Simulation summary

Ca2MnO4, slab cut parallel to the (010) plane, approximately 14 Å thick, indexed in the ordered unit cell, with Mg on the outermost Ca sites
functional: HSEsol
calculated band gap: 2.47 eV

LuNaOS (space group Fdd2, No. 43)
functional: DFT-HSE06
remark: doubtful: the cell's symmetry or starting geometry may have kept it from a lower structure
calculated band gap: 3.79 eV

Au6GeBi2 (space group P-3m1), (0001) surface, 17.4 Å film
functional: vdW-DF-cx
calculated band gap: 0.00 eV

InGaTeS (space group Pm)
functional: r²SCAN+D3(BJ)
calculated band gap: 0.70 eV

AuCu2NiSn2 (space group C2/m, No. 12), (100)-oriented surface, slab thickness = 19.5 Å
functional: vdW-DF2
calculated band gap: 0.00 eV

chalcopyrite As2CdSi (space group I-42d, No. 122)
functional: DFT-r2SCAN
calculated band gap: 1.08 eV
lab value: band gap 1.55 eV (chalcopyrite, at Γ)

FeMnSn4 (space group I422, No. 97), (100)-oriented surface, slab thickness = 9.7 Å
functional: HISS
calculated band gap: 0.00 eV

BaMgPtGe2 (space group I-4m2)
functional: HSE03
calculated band gap: 0.00 eV

CuHfTi (space group P4/nmm, No. 129), (100)-oriented surface, slab thickness = 7.6 Å
functional: HSEsol
calculated band gap: 0.00 eV

ordered MgGe0.5Si0.5O3 (space group P21/c, No. 14)
functional: DFT-PBEsol
calculated band gap: 4.09 eV

moganite (O2Si)
functional: vdW-DF3-opt1
calculated band gap: 5.65 eV
lab value: O2Si (amorphous, fused silica): band gap 9.0 eV (298 K)

ordered In0.4Al0.2Ga0.4As0.8Sb0.2 (space group Cm, No. 8)
functional: mTASK
calculated band gap: 1.15 eV